r2SCAN+D3(BJ)-ATM gives the potassium arsenide KAs2 in C2/m, no. 12 a hole conductivity effective mass (directional harmonic mean) of 0.535 m₀. r2SCAN gives the barium strontium oxide BaSr3O8 in Immm, no. 71 a hole conductivity effective mass (directional harmonic mean) of 2.571 m₀. optPBE-vdW gives In2SeS in P2/m a hole conductivity effective mass (directional harmonic mean) of 0.320 m₀. LDA predicts that HgCd3S3Se in Cm, no. 8 has a hole conductivity effective mass (directional harmonic mean) of 0.153 m₀. r2SCAN predicts that a sheet of LuScS2Br2 in Pmm2 (2 layers) has a hole conductivity effective mass (directional harmonic mean) of 0.473 m₀. rev-vdW-DF2 predicts that a two-dimensional structure of W2S3Te in P2/m, no. 10 (2 layers) has a hole conductivity effective mass (directional harmonic mean) of 1.711 m₀. r2SCAN gives the lanthanum scandium lutetium sulfide LaSc3Lu4S12 in Pm, no. 6 a hole conductivity effective mass (directional harmonic mean) of 0.596 m₀ and a mixing energy relative to LaLuS3 and ScLuS3 in the Pnma structure of 13.47 meV per atom. HSEsol gives the beryllium mercury zinc telluride Be3HgZn2Te6 in Cm, no. 8 a hole conductivity effective mass (directional harmonic mean) of 0.432 m₀. r2SCAN+D3(BJ) gives H2P2ZrO6 in P-3, no. 147 (remark: doubtful) a hole conductivity effective mass (directional harmonic mean) of 3.108 m₀. PBEsol gives the lithium aluminum gallium oxide Li3AlGa2O6 in Cm, no. 8 (remark: doubtful) a hole conductivity effective mass (directional harmonic mean) of 1.395 m₀. LDA predicts that a two-dimensional structure of SnTeS4 in C2/m, no. 12 (5 layers) has a hole conductivity effective mass (directional harmonic mean) of 0.486 m₀. PBEsol predicts that Li2MgSnSe2S2 in Pc has a hole conductivity effective mass (directional harmonic mean) of 0.620 m₀ and a mixing energy relative to Li2MgSnS4 and Li2MgSnSe4 in the Pc structure of -1.537 meV per atom.